Computed values

PBE gives the point defect Cd_Al (4-fold site) in Al3Cs (F222) (1 of 18 replaced) a substitutional energy of 0.07 eV.

PBEsol gives the (110) surface of B2 NiAl (Pm-3m) (16.2 Å film) a surface energy of 1.85 J/m².

WC predicts that the (100) surface of WMo6 (C2/m) (9.0 Å film) has a density of electronic states g(E) within roughly 0.2 eV on either side of the Fermi level of 0.818 states/eV per atom.

LDA predicts that VB (vanadium monoboride) (Fm-3m) has a lattice parameter a of 4.209 Å, a density of 5.502 g/cm^3, a mean distance to the closest neighbouring atom of 2.104 Å and a mean nearest-neighbour (NN) distance of vanadium for a coordination number of 6 of 2.104 Å. When VB (Cmcm) is measured, the density is 5.6 g/cm³.